DFT results

Ca-doped layered hexagonal ZnO (8.33% of cation sites, layers held flat) (epitaxial constraint: wurtzite-phase (0001), biaxial strain -1%, single quasirandom configuration, Zn44Ca4O48) was studied in r2SCAN+rVV10, where its Zn effective coordination number equals 3.4, its mean bond distance of Zn to its bonded neighbours equals 1.916 Å, its Ca effective coordination number equals 4.8, its mean bond distance of Ca to its bonded neighbours equals 2.210 Å, its O effective coordination number equals 3.3 and its mean bond distance of O to its bonded neighbours equals 1.927 Å.

wurtzite ZnO with Cd on 8.33% of the cation sites ((0001) film at +3% biaxial strain, one quasi-random Zn44Cd4O48 cell) was studied in r2SCAN+rVV10, where its Zn effective coordination number equals 4.0, its mean bond distance of Zn to its bonded neighbours equals 1.990 Å, its Cd effective coordination number equals 4.0, its mean bond distance of Cd to its bonded neighbours equals 2.192 Å, its O effective coordination number equals 3.9 and its mean bond distance of O to its bonded neighbours equals 1.999 Å.

Mn-doped layered hexagonal ZnO (4.17% of cation sites, layers held flat) (σ = 0, single SQS configuration, Zn46Mn2O48) was studied in r2SCAN+rVV10, where its Zn effective coordination number equals 4.4, its mean bond distance of Zn to its bonded neighbours equals 2.025 Å, its Mn effective coordination number equals 4.7, its mean bond distance of Mn to its bonded neighbours equals 2.090 Å, its O effective coordination number equals 4.4 and its mean bond distance of O to its bonded neighbours equals 2.027 Å.